We ran PBEsol on rescaled RPBE geometries on S at an interstitial site (S_i) in Ni [Fm-3m] (FM, p(H2S) = p(H2) = 1 bar, compound formation neglected) (remark: not checked against measurements) and found that its log₁₀ solubility of S (S/host atomic ratio) at 100 °C is -28.9, its log₁₀ solubility of S (S/host atomic ratio) at 400 °C is -17.4 and its log₁₀ solubility of S (S/host atomic ratio) at 800 °C is -11.9.